Calculated properties

substitutional Sb on Si site 13 (5 Ti and 4 Si neighbors) in the film of the amorphous Ti$_{0.33}$Si$_{0.67}$/Si contact (sample 4) by r2SCAN (our DFT code, on VASP's structure, k points: 4) -> ΔE$_{seg}$ (bulk reference) 0.72 eV, change in n-type Schottky barrier height -0.05 eV